At the r2SCAN+U level, Li6CrCl8 in I4/mmm shows an opposite-spin valence band edge below the VBM of 2.75 eV and an opposite-spin conduction band edge above the CBM of 2.05 eV.